Calculated properties

r2SCAN+rVV10 gives C6H12Cl4Hg2N4 (space group Fddd) a ⟨V_Bader⟩(Hg) of 21.6 Å³, a ⟨V_Bader⟩(C) of 6.8 Å³, a ⟨V_Bader⟩(N) of 10.0 Å³, a ⟨V_Bader⟩(H) of 5.9 Å³ and a ⟨V_Bader⟩(Cl) of 29.4 Å³.